First-principles data

r2SCAN meta-GGA gives ZrCo$_4$Zn (space group F$\bar{4}$3m, no. 216) a largest atomic moment of 1.68 μB, a magnetisation of 0.84 T, a size of the spin polarisation at Fermi level of 60 % and a lead of parallel spins over the best other order of 50 meV per magnetic atom.
r2SCAN+D4 predicts that a (201) slab of YCuI$_4$ (space group C2/m, no. 12) has a surface energy of 0.1 J/m2.
r2SCAN+D4 predicts that Lu$_2$Se$_3$ (space group R$\bar{3}$m, no. 166) has a shear modulus of 18 GPa and a Young's modulus of 44 GPa.
r2SCAN meta-GGA gives kesterite-type Cu$_2$MgSnSe$_4$ a net magnetic moment of 0.0 μB/atom.
DFT (PBEsol) predicts that Al$_8$Mo$_{11}$ReN$_{24}$ (space group Amm2, no. 38) has a net magnetic moment of 0.0 μB/atom.
r2SCAN+rVV10 gives Na$_2$Ti$_5$B$_{12}$ (space group R$\bar{3}$m, no. 166) a net magnetic moment of 0.0 μB/atom.
r2SCAN+rVV10 gives AgTa$_3$S$_6$ (space group P6$_3$/mcm, no. 193) a volume of 20 Å³/atom.
TASK predicts that HfZr$_2$N$_4$ (space group I$\bar{4}$2d, no. 122) has a calculated excess of the least direct gap over the band gap in TASK of 0.00 eV.